Simulation summary

| Compound | System | Functional | Remark | Result |
|---|---|---|---|---|
| a-Ga-Zn-O (Ga:Zn = 1:1) containing an Cl_i defect | Fermi energy at EC, chemical potential set by ½Cl₂ | HISS | a learned potential made the glass; not checked against measurements | formation energy spread (1σ) over sites at charge -1 0.61 eV |
| V_O containing one H in amorphous Al_1Sn_2Zn_4O_x | n-type limit (EF at the CBM), references ½O₂ and ½H₂ | HSE06 (relaxed in HSE06) | a learned potential made the glass; not checked against measurements | formation energy spread (1σ) over sites at charge +1 0.21 eV |
| a-Ga-Zn-O (Ga:Zn = 1:2) containing an F_i defect | Fermi energy at EC, chemical potential set by ½F₂ | r²SCAN | a learned potential made the glass; not checked against measurements | formation energy spread (1σ) over sites at charge -1 0.26 eV |
| N_O defect in a-In-Zn-O (In/Zn = 1/2) | n-type limit (EF at the CBM), references ½N₂ and ½O₂ | HISS | a learned potential made the glass; not checked against measurements, and a related check on crystals missed | formation energy spread (1σ) over sites at charge +1 0.50 eV |